We ran PBEsol + dilute-defect thermodynamics on zirconium trialuminide (Al3Zr) in I4/mmm (Al-rich by 0.2 at.%, D0_23 phase) (remark: the same calculation in r2SCAN missed its lab check on diffusion in compounds; may not be converged with the cell's size) and found that its apparent c-axis diffusion activation energy at 300 °C, Zr antisite–vacancy complex mechanism, formation plus migration is 7.68 eV.